First-principles data

## Na₃BrI₂ [P4/mmm]
DFT (PBEsol) results
D_calc: 3.788 g/cm^3
nearest-neighbor distance averaged over all atoms: 3.353 Å
cell parameter a: 3.893 Å
c: 11.64 Å
mean first-shell distance at the Na site: 3.536 Å

## Ba3ZrSn2O9 [P-3m1]
DFT (PBEsol) results
D_calc: 6.869 g/cm^3
nearest-neighbor distance averaged over all atoms: 2.239 Å
cell parameter a: 5.863 Å
c: 7.183 Å
mean distance between the zirconium site and the 6 closest atoms: 2.079 Å

## Pt3In3BC [Amm2]
DFT (PBE) results
D_calc: 9.209 g/cm^3
nearest-neighbor distance averaged over all atoms: 2.358 Å
cell parameter a: 3.199 Å
cell parameter along the b axis: 6.779 Å
c: 15.84 Å
mean distance between the indium site and the 2 closest atoms: 2.915 Å

## WSn2 [P6422]
DFT (PBE) results
D_calc: 11.70 g/cm^3
nearest-neighbor distance averaged over all atoms: 2.924 Å
cell parameter a: 5.247 Å
c: 7.523 Å
mean distance between the tungsten site and the 10 closest atoms: 2.987 Å

## TiSn₂O₆ [C2]
DFT (PBEsol) results
D_calc: 5.481 g/cm^3
nearest-neighbor distance averaged over all atoms: 1.920 Å
cell parameter a: 10.08 Å
cell parameter along the b axis: 4.022 Å
c: 6.147 Å
β (conventional cell): 112.0 degrees

## rutile SnO₂
DFT-LDA results
D_calc: 7.017 g/cm^3
nearest-neighbor distance averaged over all atoms: 2.046 Å
cell parameter a: 4.726 Å
c: 3.194 Å
mean distance between the tin site and the 6 closest atoms: 2.053 Å
experiment: density = 6950 kg/m³ (tetragonal, 293 K), a = 4.74, c = 3.19 Å (rutile)

## MnPtNi₆ [Fm3̄m], -0.75% uniaxial strain along [001]
DFT (PBEsol) results
D_calc: 11.08 g/cm^3
nearest-neighbor distance averaged over all atoms: 2.513 Å
distance from nickel to the closest atom in its first coordination shell: 2.513 Å
maximum distance from Ni to its first-shell neighbors: 2.526 Å
average lateral strain: 0.284 %

## δ-MoC
DFT (PBE) results
D_calc: 8.632 g/cm^3
nearest-neighbor distance averaged over all atoms: 2.182 Å
cell parameter a: 4.363 Å
mean distance between the molybdenum site and the 6 closest atoms: 2.182 Å
experiment: density = 9.15 g/cm³ (fcc), a = 4.28 Å (face-centred cubic, quenched from Mo-C melt, alongside Mo2C)

## Ni₃NCl₃ [Pm3̄m]
DFT (PBEsol) results
D_calc: 5.396 g/cm^3
nearest-neighbor distance averaged over all atoms: 2.251 Å
cell parameter a: 4.502 Å
mean distance between the nickel site and the 6 closest atoms: 2.251 Å

## Ti2PdZn [P4/mmm]
DFT (PBEsol) results
D_calc: 7.356 g/cm^3
nearest-neighbor distance averaged over all atoms: 2.695 Å
cell parameter a: 3.188 Å
c: 5.940 Å
mean distance between the palladium site and the 14 closest atoms: 2.884 Å

## rock-salt ZnO, -1% uniaxial strain along [110]
DFT (PBEsol) results
D_calc: 6.947 g/cm^3
nearest-neighbor distance averaged over all atoms: 2.128 Å
distance from oxygen to the closest atom in its first coordination shell: 2.128 Å
maximum distance from O to its first-shell neighbors: 2.148 Å
average lateral strain: 0.333 %
experiment: unstrained ZnO (rock salt, Fm-3m): density = 6.91 g/cm³

## VNbO₄ [I4̄m2], spins alternating (101) planes
DFT (PBEsol) results
D_calc: 4.894 g/cm^3
nearest-neighbor distance averaged over all atoms: 1.964 Å